With LDA, we obtain for AgInSeS (space group I212121) (remark: doubtful: it includes the strain energy of another functional's geometry) a ΔH_mix relative to AgInSe₂ (I4̄2d) and AgInS₂ (I4̄2d) of 2.834 meV/atom.